Computed values

[r²SCAN, on the structure from r²SCAN+rVV10, of the electrons alone] triclinic Hg3 Li2 S4 (P-1, #2): refractive index n (r2SCAN) = 2.466, optical birefringence from the r2SCAN functional = 0.504
[DFT (r2SCAN)] orthorhombic B4 H4 Nb3 (Cmmm, #65), spin-restricted: density ρ = 5.36 g/cm^3, energy of cohesion = 5.29 eV atom⁻¹, electronic density of states at the Fermi level N(EF) = 0.15 per eV per atom
[r²SCAN+rVV10] orthorhombic K2 Na1 P2 Tl1 (Ibam, #72): density ρ = 3.70 g/cm^3, E_hull (compound itself excluded from the hull) = 29 meV per atom, energy of cohesion = 2.49 eV atom⁻¹
[DFT-PBE] orthorhombic Cl4 Li2 Mg1 (Imma, #74): density ρ = 2.06 g/cm^3, E_hull (compound itself excluded from the hull) = 8 meV per atom, energy of cohesion = 3.37 eV atom⁻¹
[DFT (r2SCAN)] tetragonal Hg1 Ti1 (P4/mmm, #123), spin-restricted: computed Eg = 0.0 eV
[the RPA on formation and cohesion (on PBEsol's orbitals)] tetragonal Tc2 Ti1 (I4/mmm, #139): RPA cohesive energy = 6.36 eV atom⁻¹
[DFT (r2SCAN)] cubic Lu1 Mn1 Ni4 (F-43m, #216): magnetic moment per atom = 0.9 Bohr magnetons per atom
[r²SCAN+U+rVV10] orthorhombic Br7 Mn1 W1 Zn1 (C2221, #20): density ρ = 4.95 g/cm^3, E_hull (compound itself excluded from the hull) = 43 meV per atom
[DFT (r2SCAN)] beta-copper(I) gallium oxide: VB-edge O(p) orbital fraction = 13 %, Cu-d weight at the VB edge = 80 %
[r²SCAN+rVV10] Ba2OS (R-3m): VB-edge O(p) orbital fraction = 24 %
[hybrid DFT (HSE06)] tetragonal Be1 H4 Mg1 (I-4, #82): computed Eg = 5.7 eV
[DFT-PBE] AgAlS2 (P3m1): formation energy = -0.7 eV atom⁻¹
[DFT (r2SCAN)] orthorhombic Cl2 La3 Si1 (Immm, #71), spin-restricted: bulk modulus = 55 GPa
[PBE+D3] monoclinic Cl2·H2O (P21, #4): density ρ = 1.66 g/cm^3
[r²SCAN+rVV10] monoclinic Li2 Pt1 Se2 (C2/m, #12): density ρ = 6.62 g/cm^3, energy of cohesion = 3.90 eV atom⁻¹
[DFT (r2SCAN)] hexagonal Cs1 F6 Pa1 (P63/mmc, #194): formation energy = -3.8 eV atom⁻¹